Simulation summary

Task: estimate the PET-MAD-S 1.6 (machine-learned potential) result for Ag$_{2}$TeS in Cmc2$_{1}$.
Answer: cell volume per atom 24.9 Å³/atom

Q: What does r2SCAN give for a neutral Cs vacancy in CsRbK2Cl4 in P2/m (32-atom cell)?
A: The total magnetization of the cell is 1 μB and the largest local magnetic moment (spin contribution) is 0.148 μB.

Q: What does HSE06 give for a neutral Y vacancy (site 1 of 2) in Y6InTe5 in C2/m (36-atom cell)?
A: The electronic density of states near the Fermi level (within about 0.4 eV) is 0.306 states/eV per atom.

Q: What does MACE-MPA-0 (machine-learned potential) give for RuNi$_{2}$Ga$_{3}$ in P4/mmm (remark: without LO-TO splitting)?
A: The ω$_{max}$(Γ) is 205 1/cm.

Task: estimate the r²SCAN+D3(BJ)-ATM result for a neutral S vacancy (site 1 of 4) in Ti$_{2}$TaMoS$_{8}$ in Imm2 (24-atom supercell, referenced to the pure elements).
Answer: formation enthalpy 3.35 eV

Q: What does HSE06 give for the Ti$_{3}$MoC$_{4}$(11$\bar{2}$0) surface in R$\bar{3}$m (t$_{film}$ = 6.1 Å)?
A: The electron work function is 3.72 eV.

Q: What does r²SCAN+SOC give for Hf substituting for Ca in CaAg2 in Imma (1 in 8)?
A: The electronic density of states near the Fermi level (within about 0.4 eV) is 0.491 states/eV per atom.

Q: What does HSE12s give for the Na$_{6}$OTe$_{2}$(10$\bar{1}$0) surface in P$\bar{3}$m1 (t$_{film}$ = 11.8 Å)?
A: The ionization potential (IP) is 4.91 eV.

Q: What does r²SCAN+rVV10 give for neutral antisite Al on the Fe sublattice (next to 8 Fe) in D03-ordered Fe$_{3}$Al (32-atom supercell)?
A: The electronic density of states near the Fermi level (within about 0.4 eV) is 0.776 states/eV per atom, the degree of spin polarisation around E$_{F}$ is -54.56 %, the total magnetization of the cell is 55.82 μB and the largest local magnetic moment (spin contribution) is 2.681 μB.

Task: estimate the TM result for neutral H at an interstitial site in CdZnIn$_{4}$O$_{8}$ in R3m (28-atom supercell, referenced to the pure elements) (remark: doubtful: it includes the strain energy of another functional's geometry).
Answer: formation enthalpy 0.12 eV

Task: estimate the r2SCAN result for Mg$_{2}$CdZn$_{2}$Te$_{5}$ in I$\bar{4}$m2.
Answer: a-axis lattice constant 4.468 Å and length of lattice vector c 31.97 Å

Task: estimate the PBEsol result for MgY$_{2}$CoC in P4/mmm.
Answer: electronic density of states near the Fermi level (within about 0.4 eV) 0.605 states/eV per atom, G$_{H}$ 54.88 GPa, Young's modulus E in the Hill approximation 138.6 GPa, elastic stiffness constant C$_{11}$ 191.7 GPa, elastic stiffness constant C$_{12}$ 20.56 GPa and elastic stiffness constant C$_{13}$ 47.81 GPa

Task: estimate the PBEsol result for the SrMg$_{4}$(1 1 0) surface in I4/m (t$_{film}$ = 5.1 Å).
Answer: electronic density of states near the Fermi level (within about 0.2 eV) 0.673 states/eV per atom

Q: What does PET-OMAD-S (machine-learned potential) give for a neutral P vacancy (site 7 of 8) in TaNbMo2P4 in P3m1 (48-atom cell, from the pure elements)?
A: The formation enthalpy is 3.65 eV.

Q: What does PET-MAD-S 1.6 (machine-learned potential) give for a neutral Mg vacancy in MgZrGa$_{6}$ in P4/mmm (32-atom supercell, referenced to the pure elements)?
A: The formation enthalpy is 0.20 eV.

Task: estimate the HSEsol result for NbMoCo$_{4}$ in P$\bar{3}$m1 (remark: doubtful).
Answer: largest local magnetic moment (spin contribution) 2.070 μB